Calculated properties

Q: What does r²SCAN+rVV10 give for the reaction Ge-Ge + CH3OH → Ge-OCH3 + H-Ge of one molecule with one Ge-Ge bond in GeSe (amorphous) (bond length 2.52 Å, site chosen for a low transition state and low product, attacked atom Ge (3 Se, 1 Ge), leaving atom Ge (2 Se, 2 Ge, at 96°, 102° and 140° to the bond)) (remark: a learned potential made the glass; other bonds change too; a higher saddle may lie on the way)?
A: The zero-point energy correction to the transition-state energy relative to the free gas and the empty glass is -0.10 eV.

Task: estimate the r²SCAN+rVV10 result for the etch step (*O)SiF3 + HF(g) + NH3(g) → *OH + NH3(g) + SiF4(g) (HF breaking the last Si-O back bond, with NH3 as the proton's relay; once the site has reacted with 2 HF) on a-SiO<sub>2</sub> with a surface fluorine concentration of 4.1 at./nm² (initial d(Si-F) = 1.56, 1.57, 1.57 Å and d(Si-O) = 1.60 Å at the reacting Si, 1.60 Å bond broken, cell area 1.45 nm²) (remark: one patch of a glass that a learned potential made; one site of one small amorphous model; the saddle covers only a later part of the step; the surface is metastable, as it has a lower form).
Answer: ZPE(TS) − ZPE(separated reactants) 0.17 eV

Task: estimate the r²SCAN+rVV10 result for the reaction Si-Si + NH3 → Si-NH2 + H-Si of one molecule with one Si-Si bond in Si<sub>52</sub>N<sub>56</sub>H<sub>16</sub> model of Si-rich a-SiN:H with 13% hydrogen content (reaction at one typical bond 2.34 Å long, with 3 N and 1 Si around the attacked silicon and 2 N and 2 Si around the outgoing one, whose remaining bonds lie 98°, 118° and 121° from the reacting bond) (remark: the glass is a bond-switching model; other bonds change too; leaves out any barrier to the bond's final parting).
Answer: zero-point energy correction to the transition-state energy relative to the free gas and the empty glass -0.05 eV

Q: What does r²SCAN+rVV10 give for the reaction Al-O + H2O → Al-OH + H-O of one molecule with one Al-O bond in LaAlO<sub>3</sub> (amorphous) (at one 1.71 Å bond between the attacked Al (bonded to 4 O) and the leaving O (bonded to 1 Al and 2 La, at 128° and 130° to the bond), selected for its low transition state) (remark: a learned potential made the glass; other bonds change too; rough, as the saddle's unstable mode wasn't resolved; the attacked bond doesn't fully break; includes a lasting rearrangement of the glass)?
A: The zero-point energy correction to the transition-state energy relative to the free gas and the empty glass is 0.09 eV.